Crystal, Symmetry, Case, Theory, Remark, Isotropic ²⁷Al hyperfine coupling a [MHz], Axial ²⁷Al hyperfine coupling b (A∥ = a + 2b) [MHz]
wurtzite AlN, -, "Y_Al–B_Al, charge +1, spin 1/2, about Cs symmetry, nucleus: Al with 4 N at 1.85 to 1.91 Å, 1.91 Å from the atom with the most spin, mean of 2 alike", r²SCAN on HSE06 geometries, the isotropic part lacks core polarization, -26.3, 1.15
theta-Al2O3, C2/m, "Si_Al defect, charge 0, spin 1/2, on the Al site with 4 O at a mean 1.77 Å, about C1 symmetry, nucleus: Al with 6 O at 1.86 to 2.00 Å, 3.29 Å from the atom with the most spin", DD-PBE0 on HSE06 geometries, this charge is never the stable one; the isotropic part lacks core polarization, 43.7, 2.21
baddeleyite-type HfO2, -, "Nb_Hf–Al_Hf, charge +1, spin 1/2, about C1 symmetry, nucleus: Al with 6 O at 1.84 to 2.09 Å, part of the defect, 2.07 Å from the atom with the most spin", r²SCAN on HSE06 geometries, "a lower, rearranged state exists; the isotropic part lacks core polarization", -17.0, 0.68